PBEsol predicts that YGaSc3InN6 (Cm) (remark: doubtful) has an effective mass of electrons of 0.41 m0.
r2SCAN predicts that Ti_Ca in CaPd5 (P6/mmm) (+1.6% (0001) epitaxial strain, dopant fraction 1/6) (remark: doubtful: it includes the strain energy of another functional's geometry) has a substitution energy of 1.76 eV.